* CCN(a) → C2(a) + N(a) on the Ru(0001) facet: rev-vdW-DF2 C-N bond length in the transition state (breaking bond) 1.80 Å, ν‡ (magnitude of the imaginary frequency, fixed slab) 503 cm^-1, Q_ads^TS (Bader, net) -1.47 e, ΔZPE‡ (forward) -0.09 eV